{"compound": "reaction Ni(dmap)* + H* → Ni* + Hdmap* on Ni-terminated δ-Ni2Si(100) (axes b < a < c)", "system": "Hdmap: 1-dimethylamino-2-propanol, dmap: 1-dimethylamino-2-propoxide", "method": "rev-vdW-DF2", "remark": "the saddle is only one stage's, and another may be higher; DFT didn't follow the whole path", "d(Ni–N) at the transition state for the bond being cleaved [Å]": 2.06, "length of the forming O-H bond in the transition state [Å]": 1.57, "imaginary frequency of the transition state (magnitude, rigid slab) [cm^-1]": 669, "q_Bader(ads) at the TS [e]": -0.32, "ZPVE correction to the forward barrier height [eV]": -0.06}